Computed values

Calculations on the (11-1) surface of ScTa2O6 (space group P21/c) with r2SCAN+rVV10 yield a surface energy of 1.0 J/m2. With DFT (r2SCAN), we obtain for the (110) surface of Sc3Ni2Al4 (space group Cmcm) a surface energy of 1.8 J/m2. With DFT (r2SCAN), we obtain for a zinc blende cadmium telluride(331) slab (remark: may be polar) a surface energy of 0.4 J/m2. Calculations on BaZrO3 (space group R-3) with DFT (r2SCAN) yield a magnetic moment of 0.0 μB/atom. Calculations on zinc blende cadmium sulphide with evGW0 yield a theoretical band gap of 2.5 eV. In experiments on it, the band gap is 2.53 eV (zincblende, 300 K, direct). Calculations on the (201) surface of Nb3B2 (space group P4/mbm) with RPBE yield an adsorption energy of N by RPBE of -1.46 eV. With r2SCANh, we obtain for Li2HfN2 (space group P-3m1, trigonal) a formation energy of -1.4 eV/atom. With DFT (r2SCAN), we obtain for V_{La}^{0} in La2HgO4 (space group C2/m, monoclinic) (μ_La at the La-rich limit) a formation energy of 12.7 eV. With NEVPT2, we obtain for Sc2O3 (space group R-3) an energy of Cr³⁺'s ⁴T2 band of 2.325 eV and an energy of Cr³⁺'s ⁴T1(F) band of 3.36 eV. With DFT (r2SCAN), we obtain for interstitial He in Fe2GeSi (space group P4/mmm) a binding energy of one added He atom of -5.38 eV, a volume that one added He atom takes up of 28.4 Å³ and a change of the cell's net moment with one He atom added of 2.7 μB. With DD-RSH-CAM, we obtain for SiTe (space group Cmc21) a theoretical band gap by DD-RSH-CAM of 0.97 eV. When SiTe (amorphous) is measured, the optical gap is 1.24 eV (mobility edge to mobility edge transition, pump-probe reflectivity). With DFT (r2SCAN), we obtain for ZrNiGe2 (space group Cmcm, orthorhombic) (elements: metals) an energy of the cheapest swap of two unlike atoms of 0.64 eV.